First-principles data

AgRh2 (space group #164) by PBEsol+DMFT => largest lasting moment of a d shell in the paramagnet 0.182 μB, largest instantaneous moment of a d shell 1.311 μB, mass enhancement of the quasiparticles 1.262
Cu2AuNiPt2Fe2 (space group #115), 1/1 superlattice by PBEsol+DMFT => largest lasting moment of a d shell in the paramagnet 2.756 μB, largest instantaneous moment of a d shell 2.904 μB
TiHfS4 (space group #187), 1/1 superlattice by PBEsol+DMFT => largest lasting moment of a d shell in the paramagnet 0.054 μB, largest instantaneous moment of a d shell 1.438 μB
NiIr2Si2 (space group P-3m1) by PBEsol+DMFT => largest lasting moment of a d shell in the paramagnet 0.094 μB, largest instantaneous moment of a d shell 0.984 μB, mass enhancement of the quasiparticles 1.111
Ni3GeTe2, sheet, parallel bilayer, Te-on-Te stacking by PBEsol+DMFT => largest lasting moment of a d shell in the paramagnet 0.079 μB, largest instantaneous moment of a d shell 0.991 μB, mass enhancement of the quasiparticles 1.246
Ni4ZrHfSi4 (space group #67), 2/2 superlattice by PBEsol+DMFT => largest lasting moment of a d shell in the paramagnet 0.052 μB, largest instantaneous moment of a d shell 0.962 μB, mass enhancement of the quasiparticles 1.133
Pt2NiCo (space group #47), 4/4 superlattice by PBEsol+DMFT => largest lasting moment of a d shell in the paramagnet 1.231 μB, largest instantaneous moment of a d shell 1.788 μB, mass enhancement of the quasiparticles 2.293
TiRu2Nb (space group #123) by PBEsol+DMFT => largest lasting moment of a d shell in the paramagnet 0.112 μB, largest instantaneous moment of a d shell 1.718 μB, mass enhancement of the quasiparticles 1.177
Pt2CrV (space group #123), 2/2 superlattice by PBEsol+DMFT => largest lasting moment of a d shell in the paramagnet 1.798 μB, largest instantaneous moment of a d shell 2.697 μB, mass enhancement of the quasiparticles 2.720
Ti3Hf3Te4Se2 (space group #155), 1/1 superlattice by PBEsol+DMFT => largest lasting moment of a d shell in the paramagnet 0.104 μB, largest instantaneous moment of a d shell 1.685 μB, mass enhancement of the quasiparticles 1.162
MoTaN (space group #129) by PBEsol+DMFT => largest lasting moment of a d shell in the paramagnet 0.008 μB, largest instantaneous moment of a d shell 1.709 μB, mass enhancement of the quasiparticles 1.052
NbHfSe2Te2 (space group #156) by PBEsol+DMFT => largest lasting moment of a d shell in the paramagnet 0.275 μB, largest instantaneous moment of a d shell 1.764 μB, mass enhancement of the quasiparticles 1.167
Pb2Ir3Co3Ca4 (space group #166), 2/2 superlattice by PBEsol+DMFT (remark: doubtful: the cells may differ in a second way, such as a distortion that only some of them made, so their differences needn't come from the stated change) => largest lasting moment of a d shell in the paramagnet 0.643 μB, mass enhancement of the quasiparticles 1.693
Ga4Co3Mn (space group #123) by PBEsol+DMFT => largest lasting moment of a d shell in the paramagnet 2.394 μB, largest instantaneous moment of a d shell 2.869 μB
Mn3Ti3O (space group #157), 1/1 superlattice by PBEsol+DMFT => largest lasting moment of a d shell in the paramagnet 2.687 μB, largest instantaneous moment of a d shell 3.132 μB
inverse Heusler GaCoFe2 by PBEsol+DMFT => largest lasting moment of a d shell in the paramagnet 2.439 μB, largest instantaneous moment of a d shell 2.687 μB
FeRhZr4 (space group #97) by PBEsol+DMFT => largest lasting moment of a d shell in the paramagnet 0.296 μB, largest instantaneous moment of a d shell 1.796 μB, mass enhancement of the quasiparticles 1.111
B31 nickel monosilicide by PBEsol+DMFT => largest lasting moment of a d shell in the paramagnet 0.027 μB, largest instantaneous moment of a d shell 0.972 μB, mass enhancement of the quasiparticles 1.107
AlCuCoRu (space group #99) by PBEsol+DMFT => largest lasting moment of a d shell in the paramagnet 0.507 μB, largest instantaneous moment of a d shell 1.496 μB, mass enhancement of the quasiparticles 1.609
PtFe2Ta (space group #123) by PBEsol+DMFT => largest lasting moment of a d shell in the paramagnet 0.782 μB, largest instantaneous moment of a d shell 1.909 μB, mass enhancement of the quasiparticles 1.976
Ni2SrBaS6 (space group #187), 1/1 superlattice by PBEsol+DMFT => largest lasting moment of a d shell in the paramagnet 0.041 μB, largest instantaneous moment of a d shell 1.101 μB
FeCoPt2Ni2 (space group P-6m2), 2 + 2 superlattice by PBEsol+DMFT => largest lasting moment of a d shell in the paramagnet 2.609 μB, largest instantaneous moment of a d shell 2.813 μB
CoMn3 (space group #187) by PBEsol+DMFT => largest lasting moment of a d shell in the paramagnet 0.441 μB, largest instantaneous moment of a d shell 2.090 μB, mass enhancement of the quasiparticles 1.531
FeNi4Pt (space group Amm2) by PBEsol+DMFT => largest lasting moment of a d shell in the paramagnet 2.580 μB, largest instantaneous moment of a d shell 2.796 μB